PBE0-D3(BJ)//ωB97X-D3(BJ) gives the ionizing electron–molecule collision e + Rh(PH3) → PH3 + Rh⁺ + 2e in the gas phase (remark: not checked against measurements; an atom's spin-orbit lowering may be too small) a thermodynamic threshold (T = 0 K) of 9.33 eV. ωB97M-V//ωB97X-D3(BJ) gives the gas-phase ion-pair formation e⁻ + Ir(hfac) → Ir⁺ + hfac⁻ + e⁻ (hfac: hexafluoroacetylacetonato) (remark: not checked against measurements; includes a large, rough spin-orbit shift; a ground state's spin is unsure) a thermodynamic threshold (T = 0 K) of 8.21 eV.